Calculated properties

We ran r2SCAN+rVV10 on a C atom (bonded to 3 H and S) of intact adsorbed MeSH on Ir(111)-(2×2) with 0.25 ML of O in fcc sites (surface coverage 0.98 nm⁻²) and found that its C–H bond length is 1.09 Å, its C–S bond length is 1.81 Å and its perpendicular height above the outermost heavy atom of the adsorbate-free substrate is 2.0 Å.
When V_In–3H complex near the interface of a-HfO2 on a-In3GaZn2O8 (a-In3GaZn2O8 side of interface 1, d = 3.2 Å) is calculated with r²SCAN (remark: one site in one model; one charge is only metastable; the glass itself may hold the carrier; the same calculation in HSE06 missed its lab check), the (+2/0) charge transition level above the a-In3GaZn2O8 VBM is -0.27 eV.
When (100)-oriented t-Hf0.5Zr0.5O2 (P42/nmc) between two tungsten (110) electrodes shorted together (8 cation planes thick, ordered alloy, clamped to the polar phase's lattice, pseudocubic indices, fourfold axis in the plane along the polar phase's long axis, bcc W strained to fit the film, abrupt single-domain model) is calculated with PBEsol with a finer k-mesh on r2SCAN+rVV10 geometries (remark: the same calculation in HSE06 missed its lab check), the n-type Schottky barrier height ΦBn (mean of the two interfaces) is 0.93 eV and the EF − E_VBM (mean of both interfaces) is 3.33 eV.
We ran r2SCAN ΔSCF on r2SCAN+rVV10 geometries on a surface Ti atom (bonded to 5 N, and to O of the adsorbate; 0.1 Å below the adsorbate-free surface's top heavy atom) beside intact adsorbed AlMe2(OiPr) on bare TiN(100) surface (surface coverage 0.86 nm⁻²) (remark: its lab check passed, but had no case like this; its calibration, in a metal, may not carry over) and found that its binding energy Eb of the titanium 2p3/2 level with respect to the Fermi energy after calibration to one experimental line is 454.93 eV.
When CHCO* + O* → CCO* + OH* on Cu(111) is calculated with r2SCAN+rVV10//rev-vdW-DF2 (remark: the same calculation in rev-vdW-DF2 missed its lab check), the ΔE‡ from the separately adsorbed reactants is 0.54 eV.
We ran r2SCAN ΔSCF on a Ga atom (with a share of the trapped electrons; neighbours O at 1.84, 1.90 and 1.92 Å; nearest metal In at 2.67 Å; 1.55 Å from the defect) at an O vacancy holding one H (charge -1; as H on metal; the missing O was bonded to 2 In and 1 Ga; nearest metals Ga at 1.6 Å, In at 1.9 Å, In at 2.3 Å, In at 3.2 Å and Zn at 3.3 Å) in amorphous In-Ga-Zn oxide (In:Ga:Zn = 1:2:1) (remark: not checked against measurements; a learned potential made the glass; metals trap two of the electrons, and in HSE06 such forms are almost never as stable as charge +1; without the cell's charged background, about 0.2 eV higher per unit of positive charge) and found that its XPS chemical shift ΔEb of the Ga 2p level relative to its mean in the defect-free film is -0.34 eV.
When ilmenite CaHfO3 (vanishing stress tensor) is calculated with HSE06 on r2SCAN+rVV10 geometries (remark: not checked against measurements; the ilmenite-type cell's phonons weren't tested), the E − E_perovskite is 96.7 meV per formula unit.
When the reaction NH2* + aniline → NHPh* + NH3 (surface group's replacement) on amorphous Si3N4 with 4.3 NH2 and 4.3 NH per nm² (calculated in a cell of 1.16 square nanometers) is calculated with HSE06-D3(BJ)//r2SCAN+rVV10 (remark: not checked against measurements; one patch of a glass that a learned potential made), the E(pre-reaction complex) − E(surface) − E(gas-phase reactant) is -0.99 eV and the net energy change from isolated reactants to isolated products at the most favorable site examined is -0.55 eV.
When a C atom (bonded to 2 H, C and Al; C-C 1.54 Å, C-Al 2.01 Å) of intact adsorbed AlEt3 on hydroxylated monoclinic HfO2(-111), with 2.3 terminal OH and 2.3 bridging OH per nm² (coverage 0.76 per nm²) is calculated with r2SCAN ΔSCF on r2SCAN+rVV10 geometries (remark: its lab check passed, but had no case like this; a bond of the surface opens), the C 1s BE (vs. E_vac of the adsorbate-free surface, one-point calibration to experiment) is 288.13 eV.
We ran HSE on a C vacancy with 3 N in place of 3 Si beside it near the interface of SiO2 on the polar faces of 4H-SiC (3.8 Å into the 4H-SiC from interface 1, the Si face, (0001), of 4H-SiC against SiO2) (remark: one site in one model; a broken-symmetry spin state; this method missed its lab check) and found that its A_iso(C-13) at the site of maximum spin density, q = +1 is 229.2 MHz.
When an O atom (bonded to 2 Ga and 1 Zn; 3.75 Å from the defect) at interstitial H (charge -1; as a hydroxyl; nearest metals Ga at 2.4 Å, Zn at 2.5 Å, Zn at 2.5 Å, Zn at 2.6 Å and Zn at 3.0 Å) in non-crystalline Ga-Zn oxide of metal composition Ga:Zn = 1:5 is calculated with r²SCAN (remark: not checked against measurements; a learned potential made the glass; it may ionize in a larger cell; metals trap two of the electrons, and in HSE06 such forms are almost never as stable as charge +1; includes a lasting rearrangement of the glass; without the cell's charged background, about 0.2 eV higher per unit of positive charge; with the core hole its sign may differ), the initial-state oxygen 1s core-electron binding energy minus its mean value in the film without defects is 0.05 eV and the ΔEB(O 1s, initial state) with respect to the same site in the defect-free cell is -0.15 eV.
We ran r2SCAN+rVV10 on the band of the Mo-N stretch of NH bonded to Mo and Si (mixed with the Si-N stretch of NH bonded to Mo and Si; one mode per cell) at the reacting site after the step N-H* + MoO2Cl2 → N-MoO2Cl* + HCl on NH2/H-terminated Si(100)-(2×1) (one of each per dimer, all NH2 on the same side of the dimer row) (cell covering 1.2 square nanometres) (remark: the product may have lower forms) and found that its mean internuclear distance r of the bonds taking part in the stretch is 1.908 Å, its longitudinal Cartesian force constant between the bonded atoms is 20.8 eV/Å² and its proportion of the band due to the named motion is 37 %.